DFT results

We ran optB88-vdW//rev-vdW-DF2 on the reaction Mo(PF3)6* → Mo(PF3)5* + PF3* on Si-terminated tetragonal MoSi2(112) (remark: this method puts whole depositions too far uphill) and found that its reaction energy (each species adsorbed separately) is -0.24 eV.
When the H-transfer step from adsorbed CH₃CHCHCH₂ to the Ir(111) surface, CH₃CHCHCH₂* → CH₂CHCHCH₂* + H* is calculated with optB88-vdW//rev-vdW-DF2 (remark: not checked against measurements), the reaction energy (each species adsorbed separately) is -0.15 eV.
We ran optB88-vdW//rev-vdW-DF2 on the surface reaction Al(CH₃)₂(ads) + IrF₆(ads) → Al(CH₃)₂F(ads) + IrF₅(ads) on Al/Ir-terminated IrAl(110) (remark: this method puts whole depositions too far uphill; the surface itself rearranges) and found that its reaction energy (each species adsorbed separately) is -3.07 eV.
We ran r2SCAN on r2SCAN+rVV10 geometries on the reaction Si-N + HF → Si-F + H-N of one molecule with one Si-N bond in Si₄₄N₆₂H₂₆ model of a-SiN:H with 20% hydrogen content (attack at the Si of one SiN4 unit, 1.76 Å bond taken as typical, leaving N shared by 3 Si at 120° and 122° to this bond) (remark: the same calculation in r2SCAN+rVV10 missed its lab check on reaction energies; the glass is a bond-switching model; other bonds change too; the attacked bond doesn't fully break) and found that its reaction energy (from the free gas and the empty glass, negative if favourable) is 0.67 eV.
We ran HSE06-D3(BJ)//r2SCAN+rVV10 with a ωB97M-V cluster correction on the reaction BH2* + H* → BH* + H2(g) (elimination from an adsorbed fragment; the group's H leaves with the other site's H, and its B atom bonds to that site) at two bonded surface atoms (Si-BH2 and Si-H) on otherwise saturated H/Si(110) surface (simulation box cross-sectional area: 1.25 nm2) (remark: not checked against measurements) and found that its reaction energy (to the separated products) is 2.15 eV, its reaction energy (to the adsorbed products, before desorption) is 2.11 eV and its desorption energy of the gaseous product is 0.05 eV.
We ran optB88-vdW//rev-vdW-DF2 on the H-transfer step from adsorbed CH₂CC to the Co(0001) surface, CH₂CC* → CHCC* + H* (remark: not checked against measurements) and found that its reaction energy (each species adsorbed separately) is 0.21 eV.
When the H-transfer step from adsorbed CH₃CCH₂ to the W(110) surface, CH₃CCH₂* → CH₃CCH* + H* is calculated with rev-vdW-DF2 (remark: not checked against measurements), the reaction energy (each species adsorbed separately) is -1.36 eV.
When the etch step *AlCl + *Cl → AlCl2(g) (the Al is an adatom, and takes Cl from the terrace) on Al(111) bearing 3.6 terrace Cl per nm² (periodic surface cell, 1.10 nm² in area) is calculated with RPBE//r2SCAN+rVV10 (remark: not checked against measurements; another form of the site takes a further ligand with no barrier; other bonds change too), the reaction energy (to the adsorbed products, before desorption) is -0.57 eV.